Simulation summary

When manganese at a Σ13 (431)[-111] symmetrical tilt grain boundary in body-centered cubic molybdenum (substitutional (Mo replaced), solute loading 0.99 atoms per nm²) is calculated with r²SCAN (remark: the functionals differ on the solute's moment), the magnetic moment of the Mn solute is 2.71 μB.